{"formula": "MgCdHg2Te4", "sg": "R3m", "case": "(11-20) surface, 9.2 Å film", "xc": "DFT (r2SCAN)", "EA [eV]": 3.94}
{"formula": "LiVSe2", "sg": "R3m", "case": "(11-20) surface, 16.8 Å film", "xc": "r2SCAN+rVV10", "EA [eV]": 4.36}